DFT results

When inward hopping of H atoms at the RhAl(110) surface with Al/Rh termination (the most weakly bound atom of an adsorbed layer of 10.6 H atoms/nm² (8 per cell), with the others left on the surface, from its most stable site on the surface to that up to 2.15 Å deep) is calculated with rev-vdW-DF2 (remark: not checked against measurements; rough, as the saddle is mainly a motion of other atoms), the change in the energy barrier on including zero-point energy is -0.02 eV and the pre-exponential factor k$_0$ of the rate coefficient at 300 °C is 6.6e+12 s⁻¹.